{"compound": "Ni2Al3", "space_group": "P-3m1, #164", "system": "one B atom captured by the Al monovacancy, energetically most favorable Al site", "method": "PBEsol on rescaled r²SCAN geometries", "remark": "not checked against measurements; the lowest interstitial has a host atom off its site, which may take a high barrier to reach; in the undisturbed crystal it would dissolve less, bind to vacancies more strongly and perhaps move faster", "base-10 logarithm of the number of vacancies per host atom needed to bind half of the boron atoms at 100 °C": -38.3, "base-10 logarithm of the number of vacancies per host atom needed to bind half of the boron atoms at 400 °C": -21.2, "base-10 logarithm of the number of vacancies per host atom needed to bind half of the boron atoms at 800 °C": -13.2}
{"compound": "Ti2AlN", "space_group": "P6_3/mmc, #194", "system": "one B atom captured by the Al monovacancy", "method": "r2SCAN meta-GGA", "remark": "not checked against measurements", "base-10 logarithm of the number of vacancies per host atom needed to bind half of the boron atoms at 100 °C": -26.7, "base-10 logarithm of the number of vacancies per host atom needed to bind half of the boron atoms at 400 °C": -15.7, "base-10 logarithm of the number of vacancies per host atom needed to bind half of the boron atoms at 800 °C": -10.6}